DFT results

Al2Ag3Sr (P6/mmm), La dopant on a Sr site, doped with 16.7% lanthanum by GGA-PBEsol -> electronic density of states near the Fermi level (within about 0.4 eV) 0.469 states/eV per atom
AlKSe2 (C2/c) by SCAN (remark: doubtful: it includes the strain energy of another functional's geometry) -> heat of formation -1.3 eV atom⁻¹
Sn3Ge9Si2 (P1) by r2SCAN meta-GGA -> a-axis length 4.119 angstrom, b 5.830 angstrom, c 14.88 angstrom
PbRbAs (P63mc), neutral As monovacancy, 24-atom host supercell by HSE06 hybrid DFT (remark: doubtful: the cell, or its vacuum, may be too small for this result) -> calculated largest spacing between adjacent energy levels near the Fermi level 0.412 eV
CuRh3 (R-3m), (11-20) face, 6.7 Å slab by r2SCAN meta-GGA -> calculated bandgap energy 0.0 eV
Cd2B2O5 (P-1), Zn substituting for B (site 1 of 2), 1 in 8 by HSE06 hybrid DFT -> substitution energy 6.0 eV
Pd2CaSrO6 (Amm2) by GGA-PBEsol -> GH 72.07 GPa, Young's modulus (Voigt–Reuss–Hill average) 186.6 GPa, maximum phonon frequency at Γ (simulation cell) 625.5 cm-1, ΔE_mix vs. Cmcm CaPdO3 and Cmcm SrPdO3 6.481 meV atom⁻¹, VRH Poisson's ratio 0.294, isotropic aggregate VP 6.304 km/s
Zn3Be2S3Se2 (R3m), neutral Be monovacancy (next to 3 S and 1 Se), 40-atom host supercell by GGA-PBEsol (remark: doubtful: the moment doesn't fit the electron count, so bands are partly filled on this k-mesh) -> net magnetic moment of the simulation cell (spin only) 1.556 Bohr magnetons, maximum site-projected spin moment 0.230 Bohr magnetons
Y3Cu2Ga9 (C2/m), Pb substituting for Ga (6-fold site), 1 in 18 by r2SCAN meta-GGA -> electronic density of states near the Fermi level (within about 0.4 eV) 0.288 states/eV per atom
Nb15Ta (Cmmm), neutral Ta on the Nb site (site 2 of 7), 32-atom host supercell by r2SCAN+SOC -> electronic density of states near the Fermi level (within about 0.4 eV) 1.383 states/eV per atom
LiTi3O6 (R3) by r2SCAN meta-GGA -> electronic density of states near the Fermi level (within about 0.4 eV) 0.364 states/eV per atom, spin polarisation in the vicinity of the Fermi level 46.00 %, maximum site-projected spin moment 0.337 Bohr magnetons
CuCoSr2P2 (P-6m2), neutral P monovacancy (next to 3 Cu), 24-atom host supercell by HSE06 hybrid DFT (remark: doubtful: the run may have ended in a false, metastable or unconverged electronic or spin state) -> electronic density of states near the Fermi level (within about 0.4 eV) 0.299 states/eV per atom, spin polarisation in the vicinity of the Fermi level -42.81 %, net magnetic moment of the simulation cell (spin only) 7.149 Bohr magnetons, maximum site-projected spin moment 1.856 Bohr magnetons
Ga3AgAu4Ba2 (P-4m2), Ge dopant on a Ga site (4-fold site), substitution level 1/12 by optB88-vdW -> electronic density of states near the Fermi level (within about 0.4 eV) 0.487 states/eV per atom
ZnAu2Mg3 (P4/mmm), Hg dopant on an Au site, substitution level 1/16 by r2SCAN meta-GGA -> substitution energy 0.9 eV
CuGe2P3 (Cc), neutral Ge on the P site (site 2 of 3), 36-atom cell, μi = μi(pure element) by r2SCAN meta-GGA -> formation enthalpy 0.6 eV
CdInAsS (R3m), (11-20) surface, 12.7 Å film by GGA-PBEsol -> surface formation energy 0.5 J m-2